DFT (LDA) gives tetragonal AlBP2 (#115) (remark: doubtful: the cell and its end members may not have kept one structure) an energy of mixing from BP and AlP in the F-43m structure of 261.2 meV/atom.